a CeYb₃S₆(001) slab (P2₁/m) (Yb-terminated, with S beneath) was studied in r2SCAN+rVV10, where its work function equals 6.3 eV.
Within r2SCAN, an Au₂ZrAl(100) slab (Fm3̄m) (terminated by 2 Au, with ZrAl beneath) is found to have a work function of 4.8 eV.
Within r2SCAN, a CaMgPt₂Si₂(101̄0) slab (P3̄m1) (PtSi-terminated, with PtSi beneath) is found to have a work function of 4.7 eV.
a MgPdAgGa(100) slab (F4̄3m) (MgGa-terminated, with PdAg beneath) was studied in r2SCAN, where its work function equals 3.5 eV.
Within r2SCAN, a Sc₃MgRu₂(100) slab (P4/mmm) (terminated by a half layer of MgRu₂, with 3 Sc beneath) is found to have a work function of 3.5 eV.
Within r2SCAN, a Ca₂AuSi₂(001) slab (C2/m) (CaSi-terminated, with CaSi beneath) is found to have a work function of 3.4 eV.
a Sc₂Zn₅In(001) slab (Amm2) (terminated by 2 Zn, with Sc beneath) was studied in r2SCAN, where its work function equals 4.3 eV.
a Ti₅Ga₃(101̄0) slab (P6₃/mcm) (TiGa-terminated, with Ti beneath) was studied in r2SCAN, where its work function equals 4.0 eV.
Within r2SCAN, the (011) surface of BaCa14Mg (Amm2) (ending in Ca3Mg over 4 Ca) is found to have a work function of 2.9 eV.
a D023 TiAl₃(101) slab (terminated by a half layer of Al, with Al, Al and Ti beneath) was studied in r2SCAN, where its work function equals 4.5 eV.
an Y₃GaC(210) slab (Pm3̄m) (YGa-terminated, with Y₂C beneath) was studied in r2SCAN, where its work function equals 3.0 eV.
The (001) surface of PrNi2Ge2 (I4/mmm) (ending in Pr over Ge) was studied in r2SCAN, where its work function equals 2.5 eV.
a Nb₇Co₆(0001) slab (R3̄m) (Nb-terminated, with Nb and Nb beneath) was studied in r2SCAN, where its work function equals 4.2 eV.
an YPd₂Sn(100) slab (Fm3̄m) (terminated by 2 Pd, with YSn beneath) was studied in r2SCAN, where its work function equals 4.5 eV.
Within r2SCAN, the (110) surface of Co5Ge3 (Cmmm) (ending in half a plane of CoGe over Co) is found to have a work function of 4.6 eV.
a Pr₃TiSb₅(101̄1) slab (P6₃/mcm) (terminated by a half layer of TiSb₂, with Pr beneath) was studied in r2SCAN+rVV10, where its work function equals 4.2 eV.
Within r2SCAN, a cubic Laves phase HfW₂(100) slab (terminated by a half layer of W, with Hf beneath) is found to have a work function of 4.0 eV.
The (110) surface of Ba7SrPd3 (Cm) (ending in BaSr over 2 Ba) was studied in r2SCAN+rVV10, where its work function equals 2.5 eV.
Within r2SCAN+rVV10, an In₂Te(101̄0) slab (P3̄m1) (In-terminated, with Te beneath) is found to have a work function of 3.9 eV.
a Ti₆AuGa(110) slab (Pm3̄) (terminated by 2 Ti, with 2 Ti and AuGa beneath) was studied in r2SCAN, where its work function equals 3.9 eV.
Within r2SCAN+rVV10, an AgIn₃As₂Se₂(101) slab (P4̄m2) (As-terminated, with In and Se beneath) is found to have a work function of 5.5 eV.
Within r2SCAN, a Fe₇Al₂(0001) slab (P3̄m1) (Fe-terminated, with Fe and Fe beneath) is found to have a work function of 3.8 eV.
Within r2SCAN, the (10-10) surface of Mg5Rh2 (P63/mmc) (ending in half a plane of Mg over Mg) is found to have a work function of 3.6 eV.
Within r2SCAN, a Sr₂Ca₃Ag₂(100) slab (C2/m) (Ca-terminated, with SrAg beneath) is found to have a work function of 2.8 eV.